| compound | functional | remark | energy of S in the substitutional position above its ground-state configuration there [eV] | relative energy of the substitutional S–vacancy pair on Ru sites, referenced to the most stable S state there [eV] | ΔE_int for S (interstitial or interstitialcy, relative to the most stable S state there) [eV] |
|---|---|---|---|---|---|
| S diffusion along the [1-100] symmetric tilt boundary with a (11-22) boundary plane in hcp Ru | RPBE | the same calculation in r2SCAN missed its lab check | 0.00 | 1.09 | 0.18 |